First-principles data

Calculations on CuI(ads) → Cu(ads) + I(ads) on θ-phase CuAl2(001), Al termination, Al precoverage 15.7 nm⁻² (1.46 nm² of surface per periodic cell) with rev-vdW-DF2 (remark: the surface itself rearranges) yield a Cu-I distance in the transition state (breaking bond) of 3.37 Å, a magnitude of the transition state's imaginary frequency (rigid slab) of 17 cm-1, a net Bader charge on the adsorbate in the transition state of -2.16 e and a zero-point correction to the forward barrier of 0.00 eV.